r2SCAN gives Re at the Hf position in monoclinic HfO$_{2}$ a Bader charge of the Re atom (defect charge +3) of 3.06 e, a Bader charge of the Re atom (defect charge +2) of 2.83 e, a Bader charge of the Re atom (defect charge +1) of 2.58 e, a Bader charge of the Re atom (defect charge 0) of 2.28 e, a Bader charge of the Re atom (defect charge -1) of 1.85 e and a Bader charge of the Re atom (defect charge -3) of 1.02 e.